First-principles data

crystal; symmetry; system; method; remark; phonon-induced electrical resistivity parallel to the basal plane at 300 K [uOhm cm]; phonon-limited resistivity along the c axis at 300 K [uOhm cm]; electron-phonon coupling parameter; electron mean free path (EMFP) at 300 K [nm]; experiment
ordered Zr0.5Hf0.5Ru; P4/mmm, No. 123; using the ZrTaRu2 cell parameters; PBEsol; -; 6.372; 7.888; 0.194; 29.34; -
AgCuAl4; R-3m; on the lattice of RuCuAl4; r2SCAN; -; 5.416; 5.981; 0.312; 18.85; -
NbTi2C2N; P3m1; -; r2SCAN; -; 30.83; 45.56; 0.764; 3.421; -
Zr-In-Mg compound Zr2InMg; P4/mmm, No. 123; -; r2SCAN; -; 26.10; 71.79; 0.498; 4.670; -
Mo-Rh-Ni compound Mo2RhNi; P4/mmm, No. 123; -; r2SCAN; -; 14.55; 21.72; 0.517; 7.014; -
Li-Au-Sn compound LiAuSn; P63/mmc, No. 194; -; PBEsol; -; 20.25; 13.43; 0.635; 8.257; -
TiCo2ZnGe2; P-3m1; -; r2SCAN; -; 35.24; 32.27; 0.344; 4.842; -
cobalt nickel indium antimonide CoNi2InSb; P3m1, No. 156; -; r2SCAN; -; 13.40; 53.24; 0.322; 5.843; -
Pt2CuAl; P4/mmm; -; PBEsol; -; 12.56; 9.841; 0.162; 19.51; -
Zr2CdC; P63/mmc; -; r2SCAN; -; 19.82; 119.3; 0.336; 6.580; -
Ni3Ga2Al; P4/mmm; -; r2SCAN; -; 8.625; 9.950; 0.388; 11.14; -
SrAu2GaSn; I-4m2; -; r2SCAN; -; 19.53; 37.46; 0.688; 5.886; -
Ir; R-3m, No. 166; -; r2SCAN; -; 8.834; 11.11; 0.547; 5.484; "Ir (Fm-3m): resistivity = 5.3 μΩ cm (293 K); Ir (fcc, Fm-3m): resistivity = 4.9 μΩ cm; Ir (phase not stated): electron–phonon coupling constant = 0.34 (by McMillan's formula, from Tc and Debye temperature, mu* = 0.13)"
Au5AgZn; P4/mmm; -; r2SCAN; -; 6.648; 8.418; 0.371; 17.69; -
Ta-Pd-Cu compound TaPdCu; P-6m2, No. 187; using the TaNiCu cell parameters; PBEsol; -; 14.97; 10.66; 0.484; 6.407; -
Sc-Hf-Cu compound ScHfCu4; P4/mmm, No. 123; using the ScHfAu4 cell parameters; r2SCAN; -; 33.72; 71.09; 0.359; 7.140; -
lithium nickel phosphide LiNiP; P4/nmm, No. 129; -; r2SCAN; -; 28.61; 69.49; 0.847; 2.543; -
tantalum niobium molybdenum phosphide Ta2NbMoP4; P3m1, No. 156; -; r2SCAN; -; 29.97; 29.50; 0.206; 10.36; -
titanium nickel silicide TiNi6Si4; P-6m2, No. 187; -; r2SCAN; -; 64.82; 37.66; 0.301; 4.398; -
titanium nickel silicide TiNiSi; P63mc, No. 186; -; PBEsol; doubtful; 28.80; 82.38; 0.186; 29.46; -
titanium tantalum zirconium nitride Ti2TaZrN4; I4/mmm, No. 139; using the Ti2TaNbN4 cell parameters; r2SCAN; -; 26.93; 24.65; 1.331; 2.256; -
Zr-Au-In compound ZrAuIn; P63mc, No. 186; -; r2SCAN; doubtful; 42.21; 78.16; 0.200; 14.43; -
ordered NiIn0.25Al0.75; P4/mmm, No. 123; -; r2SCAN; -; 6.708; 9.551; 0.316; 16.07; -
Ag-Zr-Al compound AgZr6Al; P4/mmm, No. 123; using the MgZr6Al cell parameters; PBEsol; -; 64.99; 82.35; 0.609; 2.529; -
Ru-Rh-Al compound Ru5RhAl6; P4/mmm, No. 123; -; r2SCAN; -; 8.009; 12.57; 0.359; 9.164; -
palladium nickel germanide PdNiGe; P4/nmm, No. 129; uniaxial strain ∥ [001]: +1%, transverse dimensions constant; PBEsol; -; 12.34; 12.98; 0.124; 24.96; -
NbHfBN; R3m, No. 160; using the HfNbCN cell parameters; r2SCAN; -; 23.14; 24.52; 0.688; 4.615; -
AlTi6SiC4; P-6m2, No. 187; -; r2SCAN; -; 20.65; 69.53; 0.311; 8.314; -
ordered W0.5Mo0.5Pt; I4/mmm, No. 139; using the WMoRh2 cell parameters; PBEsol; -; 26.82; 23.26; 0.623; 4.031; -
ordered Ti2Ge0.5Si0.5C; P-6m2, No. 187; -; r2SCAN; -; 17.47; 36.94; 0.333; 7.030; -
Ag-Pd compound AgPd; I41/amd, No. 141; -; PBEsol; -; 2.518; 3.695; 0.053; 65.80; -
scandium cobalt aluminum germanide Sc3CoAl3Ge2; P-62m, No. 189; -; r2SCAN; -; 34.18; 30.58; 0.229; 8.914; -